Q: What does DFT-r2SCAN give for Sc diffusing by the vacancy mechanism in hexagonal vanadium aluminium carbide [P63/mmc] (on Al's site, paired with a vacancy of Al) (remark: not checked against measurements; an upper bound; activation energies built on it missed their lab check)?
A: The migration energy in the (001) plane is 0.91 eV and the highest saddle-point energy for solute jumps, relative to the most stable solute–vacancy pair is 0.75 eV.

Q: What does RPBE give for diffusion of the pair of substitutional S and a vacancy on Si sites along the Σ5 (210)[001] symmetric tilt grain boundary in fluorite NiSi2 (remark: not checked against measurements)?
A: The energy barrier to migration along [001] is 1.42 eV, the energy barrier to migration along [1-20] is 1.42 eV, the lowest activation energy for migration along the boundary minus that in the bulk is 0.05 eV and the migration barrier in the easiest direction minus the bulk's, plus the segregation energy is -0.86 eV.

Task: estimate the DFT-r2SCAN result for Re(i) diffusion in hexagonal hafnium diboride [P6/mmm] (remark: not checked against measurements).
Answer: migration energy in the (001) plane 3.00 eV, migration barrier in all three dimensions 3.20 eV, E_int − E_min, with E_int for the true interstitial and E_min for the lowest-energy form, on a host site 2.06 eV and diffusion barrier between interstitial sites, excluding paths that rest on a host atom's site 1.01 eV

Task: estimate the DFT-r2SCAN result for Ge(i) diffusion in cubic calcium difluoride [Fm-3m] (path: the lowest for long-range travel, charge +2) (remark: depends on the cell's size; not checked against measurements).
Answer: barrier height for migration 2.12 eV, ΔV_m (> 0 if the migration barrier rises under compression) 17.0 Å3, minimum ∂E_m/∂ε_biax over orientations, (001) plane, tensile strain positive -171 meV/%, highest slope of migration energy vs. tensile biaxial strain in the (001) plane among hop orientations -96 meV/%, minimum strain derivative of the migration barrier over orientations, uniaxial stress along [110] (tensile strain positive) -108 meV/% and highest change in migration barrier per unit tensile strain over all orientations, uniaxial stress along [110] 57 meV/%